{"formula": "rhombohedral CaAl₂O(BO₃)₂", "sg": "R3̄c", "xc": "DFT-r2SCAN", "shear modulus [GPa]": 39.7, "modulus of elasticity in tension [GPa]": 106, "Poisson coefficient": 0.34, "calculated density [g/cm³]": 2.41, "hydrostatic bulk modulus [GPa]": 109, "universal elastic anisotropy index": 2.3}
{"formula": "monoclinic LiRuCl₆", "sg": "C2/m", "xc": "r2SCAN+rVV10", "conduction-band effective mass [m0]": 3.70}
{"formula": "PrNbO4", "sg": "C2/c", "xc": "DFT-r2SCAN", "hole effective mass at 6° from the c* axis [m0]": 1.4, "mh* (6° from a) [m0]": 2.0, "hole effective mass along the b axis [m0]": 10}
{"formula": "triclinic Tl₂B₄O₇", "sg": "P1̄", "xc": "DFT-r2SCAN", "mean atoms-in-molecules (AIM) charge on Tl [e]": 0.79, "mean atoms-in-molecules (AIM) charge on B [e]": 2.43, "mean atoms-in-molecules (AIM) charge on O [e]": -1.61}